Crystal & Symmetry & System & Method & Remark & Result \\
\hline
reaction Ti(CH3)2Cp2(g) + SiH3N(CH3)2(g) → TiSi(s) + 16/7 CpH(g) + HN(CH3)2(g) + H2(g) + 4/7 CH4(g) & - & - & RPBE//rev-vdW-DF2 & this method missed its lab check, putting depositions too far uphill & electronic energy of reaction 0.10 eV; ΔrG at 200 °C, pi = 1 bar for every gas -1.78 eV; ΔrG at 300 °C, pi = 1 bar for every gas -2.16 eV; ΔrG at 400 °C, pi = 1 bar for every gas -2.52 eV \\
anatase TiO2(101) fluorinated to 10.3 F per nm² & - & reaction Ti(NH3)* + NH3(g) → Ti(NH3)2* at a top Ti atom (originally bonded to 4 O and 2 F), simulation cell with a 1.16 nm² cross-section parallel to the surface & r2SCAN+rVV10 & not checked against measurements; a state may be metastable & reaction energy for uptake of the ligand -0.77 eV \\
CH3CH2CH2N(CH3)CH3* → CH3CHCH2N(CH3)CH3* + H* on the Al-terminated Ni2Al3(10-11) surface & - & - & rev-vdW-DF2 & - & dTS(C-H), breaking bond 1.47 Å; magnitude of the imaginary vibrational wavenumber at the saddle point, slab kept rigid 1252 cm^-1; total net Bader charge of the adsorbed species in the TS geometry -0.89 e; zero-point energy contribution to the forward activation barrier -0.20 eV \\
β-Si3N4(0001) surface terminated with 6.0 NH2 and 6.0 NH per nm² & - & band of the symmetric C-H stretch of CH3 bonded to C (one mode per cell) at the reacting site after the step N-H* + Si(nPr)(OMe)3 → N-Si(nPr)(OMe)2* + MeOH, cell covering 1.5 square nanometres & rev-vdW-DF2 & the product may have lower forms & d_avg of the bonds involved in the stretching mode 1.104 Å \\
gas-phase ligand exchange MoHCp(CO)3 + AlCl3 → MoCpCl(CO)3 + AlHCl2 & - & - & transition-state theory with Eckart tunneling on ωB97M-V//ωB97X-D3(BJ) & not checked against measurements & log10 of the bimolecular rate constant in cm³/(molecule·s) at 100 °C (high-pressure limit) -24.5; log10 of the bimolecular rate constant in cm³/(molecule·s) at 200 °C (high-pressure limit) -22.4; log10 of the bimolecular rate constant in cm³/(molecule·s) at 300 °C (high-pressure limit) -21.1; log10 of the bimolecular rate constant in cm³/(molecule·s) at 400 °C (high-pressure limit) -20.1 \\
amorphous 1:3:6 indium-gallium-zinc oxide & - & O atom (bonded to 1 In, 1 Ga and 1 Zn; 3.16 Å from the defect) at an O vacancy (charge 0; the missing O was bonded to 1 Ga and 3 Zn; nearest metals Ga at 1.6 Å, Zn at 1.7 Å, Zn at 1.8 Å, Zn at 2.7 Å and Zn at 3.0 Å) & HSE06 on r2SCAN geometries & such values missed their lab check; a learned potential made the glass & C_Q(¹⁷O) 5.44 MHz \\
C-type (bixbyite) In2O3(111) without adsorbates & - & O atom (in HO2; bonded to H and O, and to In of the surface) of reacted H2O2 (split into HO2 (on In) and H (on O)), at a coverage of 0.56/nm² & HSE06 ΔSCF on r2SCAN+rVV10 geometries & other products may be lower; less sure, as electrons probably drifted into a level that the hole pulls down & O 1s core-level binding energy (CLBE, from the surface's pre-adsorption vacuum level, aligned to one measured peak) 539.28 eV; O 1s relative binding energy (substrate line set to zero) 4.38 eV \\
bare Cu2O (111) substrate & - & surface Cu atom (bonded to O, and to C of the adsorbate; 0.6 Å below the adsorbate-free surface's top heavy atom) beside reacted Hf(MeCp)2Me(OMe) (split into C13H17HfO (on O) and CH3 (on Cu)), at a coverage of 0.81/nm² & r2SCAN+rVV10 & another termination may be more stable; the surface is metastable, as it has a lower form; includes a rearrangement of the slab; other products may be lower & Cu-O bond distance 1.87 Å; interatomic distance of the Cu-C bond (substrate to adsorbate) 1.89 Å \\
sinoite (disilicon dinitride oxide) & - & fluorine–boron defect pair (F_O–B_Si), charge -1, spin 1/2, about C1 symmetry, nucleus: B with 3 N at 1.47 to 1.49 Å, part of the defect, 3.5 Å from the atom with the most spin & hybrid DFT (HSE06) & this charge is never the stable one & ¹¹B quadrupolar coupling constant CQ 3.33 MHz; EFG asymmetry parameter η 0.07; Voronoi spin population of the atom 0.022 electrons \\
one fluorine atom on free-standing monolayer hexagonal BN with a Stone–Wales defect & - & as landed from above on the face-asymmetric relaxed defect (upper side defined) & rev-vdW-DF2 on r2SCAN+rVV10 geometries & the atom heals the defect & total m_spin 1 μ_B \\
B4 zinc(II) oxide & - & chromium substitutional on zinc, charge state +2, 2 unpaired electrons & DFT (r2SCAN) & - & d_Cr–O (4 nearest O) 1.80 Å; longitudinal force constant ΦL(Cr–O) for the 4 O atoms nearest to Cr 15.0 eV/Å² \\
HfO2 (polar orthorhombic, No. 29) doped with La and Ta on 6.25% and 6.25% of the cation sites respectively & - & (001) film, -2% biaxial strain, Hf28La2Ta2O64 SQS cell, homogeneous polarization switching via the tetragonal phase & r2SCAN+rVV10 & - & mean anion–cation relative displacement 0.584 Å; Z* of an anion averaged over its travel -2.03 e \\
MoCl4* → MoCl3* + Cl* on Mo(321) precovered with 12.6 NH/nm² & - & 1.11 nm² of surface per periodic cell & harmonic transition-state theory on RPBE//rev-vdW-DF2 & it may split as it lands; may be too fast, as any rise to the separated fragments isn't counted & log10 of the forward rate constant in s⁻¹ at 200 °C 2.2; log10 of the forward rate constant in s⁻¹ at 300 °C 4.0; log10 of the forward rate constant in s⁻¹ at 400 °C 5.3 \\
amorphous indium gallium oxide with an atomic In:Ga ratio of 3:1 & - & In atom (bonded to 6 O; to 7 O without the defect; 3.25 Å from the defect) at an O vacancy with one H 3.7 Å away (charge -1; as H on metal; the missing O was bonded to 2 In and 1 Ga; the metals nearest to the vacant site are In at 2.0 Å, In at 2.0 Å, In at 3.4 Å, In at 3.4 Å and In at 3.5 Å) & DFT (r2SCAN) & not checked against measurements; a learned potential made the glass; metals trap two of the electrons, and in HSE06 such forms are almost never as stable as charge +1; without the cell's charged background, about 0.2 eV higher per unit of positive charge; with the core hole its sign may differ & In 1s XPS binding energy shift (initial-state approximation) referenced to the mean of all In sites in the defect-free film 0.05 eV; initial-state In 1s core-level shift (CLS) from the same atom's binding energy in the pristine structure -0.08 eV \\
splitting of the B–O bond of B(OH)2-OSi(OH)3 (a molecular model of borosilicate glass) on reaction with H3PO4 in water & - & without additional explicit water molecules, etchant 1 mol L⁻¹, associative route other than the lowest path found & LC-ωPBE-D3(BJ)/SMD//B3LYP-D4 & this method missed its lab check & ΔG‡(25 °C, largest rise from reactants or any earlier minimum) 50.0 kJ/mol \\
bare Ge(100) in the p(2×2) buckled-dimer reconstruction & - & Cl atom (in Cl2P; bonded to P; one of 2 alike) of reacted PCl3 (split into Cl2P (on Ge) and Cl (on Ge)), at a coverage of 0.78/nm² & r2SCAN on r2SCAN+rVV10 geometries & other products may be lower; less sure, as electrons probably drifted into a level that the hole pulls down & Q_Bader of Cl (final state, incl. core-hole charge) 0.04 e; increase in the adsorbate's Bader electron population with the core hole (an overestimate of the charge transfer) 0.34 \\
gas-phase proton-transfer reaction RuHCl3 + H2 → RuH2Cl2 + HCl & - & - & ωB97X-D3(BJ) & a ground state's spin is unsure & ΔSr(T = 298 K, P = 1 bar) 37.5 J/(mol K); ΔZPVE from reactants to products 5.0 kJ/mol \\
amorphous 2:3:1 indium-gallium-zinc oxide & - & O atom (bonded to 2 In and 2 Ga; to 1 In and 2 Ga without the defect; 2.94 Å from the defect) at an O vacancy holding one H (charge +1; as H on metal; the missing O was bonded to 1 In, 2 Ga and 1 Zn; nearest metals Ga at 1.8 Å, Zn at 2.2 Å, In at 2.4 Å, Ga at 3.1 Å and Zn at 3.5 Å) & DFT (r2SCAN) & not checked against measurements; a learned potential made the glass; includes a lasting rearrangement of the glass; without the cell's charged background, about 0.2 eV higher per unit of positive charge; with the core hole its sign may differ & O 1s XPS binding energy shift (initial-state approximation) referenced to the mean of all O sites in the defect-free film 0.55 eV; initial-state O 1s core-level shift (CLS) from the same atom's binding energy in the pristine structure 0.28 eV \\
hydroxylated monoclinic HfO2(001), with 7.6 bridging OH per nm² & - & reaction O-H* + Zr(NMe2)4 → O-Zr(NMe2)3* + HNMe2 (first ligand exchange), 1.06 nm² cell & HSE06-D3(BJ)//r2SCAN+rVV10 & r2SCAN+rVV10 missed its lab check on barriers; no saddle was found; the barrier from the intact adsorbed state is unknown & largest energy rise from any state to any later state along the reaction coordinate, including product desorption 0.49 eV \\
gallium(III) antimonide-I & - & chromium substitutional on gallium, spin magnetic moments of 3 and 4 μB in charge states 0 and -1, respectively & DD-r2SCAN & may be a broken-symmetry spin state; from an extrapolated curve; such barriers missed their lab check, and real ones can be far lower & electron capture barrier Eb (classical, CCD, initial charge state q = 0) 0.31 eV; hole capture barrier Eb (classical, CCD, initial charge state q = -1) 0.25 eV \\
hydroxylated β-Ga2O3(010) with 5.8 terminal and 5.8 bridging OH per nm² & - & etch step *Ga + *OH + HCl(g) + H2O(g) → *Ga-Cl + H2O(g) + H2O(g) (HCl turning OH into H2O, with H2O as the proton's relay), computational cell spanning 1.37 nm² in the surface plane & r2SCAN+rVV10 & not checked against measurements; a better way to the gas may need less & E_des (both gaseous products together) 2.09 eV \\
diffusion of the pair of substitutional Mn and a vacancy on Al sites along the Σ5 (310)[001] symmetric tilt grain boundary in L12 Al3Sc & - & - & DFT (PBEsol) & not checked against measurements & ΔE_seg (reference: same defect in bulk Al3Sc, negative = segregation favored) -2.42 eV \\
the reaction Ni(CH2CHCH2)(Cp)* → Ni(Cp)* + CH2CHCH2* on Ni/Si-terminated NiSi(111) precovered with 4.3 I per nm² & - & 1.16 nm² cell & harmonic transition-state theory on RPBE//rev-vdW-DF2 & the layer rearranges into a higher form than its reference, and a lower one may exist; any barrier to entering the layer is left out; may be too fast, as any rise to the separated fragments isn't counted & log10 γ (reaction probability per gas-phase collision with the surface, no blocking by the layer, 300 °C) -25.1 \\
Nb4N3 & I4/mmm & vacancy-mediated migration of zirconium, on the Nb sublattice, in a pair with one Nb vacancy & RPBE on r2SCAN geometries & not checked against measurements & solute–vacancy binding energy (positive = attractive) 0.05 eV \\
the aqueous cleavage of the Ti-N bond of Ti(OH)3-NHTi(OH)3 (a cluster model of the oxidised surface of a nitride of Ti) by OH⁻ & - & 3 further explicit waters, etchant at 1 mol/L, hydrolysis & r2SCAN-D4/SMD//B3LYP-D4 & this method missed its lab check; the metal has fewer neighbors than in many solids, so may react far more easily than its film; the metal may hold too few waters; ωB97M-V's barriers on metals are below measured ones; forms with a further bridge, which can be much lower, were left out & ΔG‡(25 °C, largest rise from reactants or any earlier minimum) 8.2 kJ/mol; log10 of the Eyring rate constant per bond (s⁻¹) at 25 °C and 1 M etchant 11.4 \\
Y diffusion in fcc Ir (bulk) & - & - & DFT (PBEsol) & the same calculation in r2SCAN missed its lab check & Em of the substitutional Y–Ir vacancy pair 2.62 eV \\
CH3CH(CH3)OH(a) → CH3CH(CH3)O(a) + H(a) on Ru(0001) precovered with 1.3 2,3-dimethylbutadiene/nm² & - & 1.59 nm² cell, dmbd: 2,3-dimethylbutadiene & rev-vdW-DF2 & this method missed its lab check on clean surfaces' barriers; any barrier to entering the layer is left out & ETS − E(gas-phase reactant) -0.25 eV \\
a shorted capacitor of wurtzite Zn0.67Mg0.33O (0001) between Al-ended CoAl(001) electrodes & - & 8 cation planes thick, ordered alloy with zigzag chains of the rarer cation, CsCl-type CoAl strained to fit the film, single domain & PBEsol on r2SCAN+rVV10 geometries & the same calculation in r2SCAN+rVV10 missed its lab check; an interface reacted; sensitive to the k-mesh; carriers spilled into the film in r2SCAN+rVV10, so barriers and fields reflect a pinned band edge, not the interface; includes any change in the interface's bonding & ΔΦB for electrons (P away from electrode − P toward electrode) 0.22 eV \\
aqueous cleavage of the Si-Sb bond of Si(OH)3-SbH2 (a cluster model of antimony-doped silicon) by F⁻ & - & 3 additional explicit water molecules, 1 M etchant, associative mechanism & DLPNO-CCSD(T)/CBS//B3LYP-D4 plus ωB97M-V/SMD solvation & this method missed its lab check; the change with temperature is unreliable & log10 of the Eyring rate constant per bond (s⁻¹) at 80 °C and 1 M etchant 4.7 \\
TS1 of aqueous In-P oxidation by H2O2 in the InP cluster model In(OH)2(H2O)-PH2 & - & 2 further explicit waters, etchant at 1 mol/L, multistep oxidation; at this point: P-O forms, O-O breaks and H transfer & ωB97M-V/SMD//B3LYP-D4 & probably too high, as this functional overestimates saddles with a long O-O bond & In(central)–P(leaving) Wiberg index 0.78; IAO charge on the central In atom 1.37 e; leaving P atom charge (IAO) -0.08 e \\
alpha-quartz SiO2 & P3221 & Zr on Si's site next to interstitial O, net spin 1 μB at charge -1 and 0 μB at charge -2, in a metastable form at charge -1 & hybrid DFT (HSE06) & such values missed their lab check & emission bandwidth at 0 K for electron capture by a center of charge -1 0.72 eV; emission bandwidth at 0 K for hole capture by a center of charge -2 0.62 eV \\
w-aluminium nitride & - & zinc–yttrium defect pair (Zn_Al–Y_Al), charge 0, spin 1/2, about Cs symmetry, nucleus: Zn with 4 N at 1.97 to 2.07 Å, part of the defect, 2.07 Å from the atom with the most spin & DD-PBE0 on HSE06 geometries & the isotropic part lacks core polarization & isotropic hyperfine coupling constant of ⁶⁷Zn -34.9 MHz; ⁶⁷Zn dipolar hyperfine coupling T (A∥ = a_iso + 2T) 4.98 MHz \\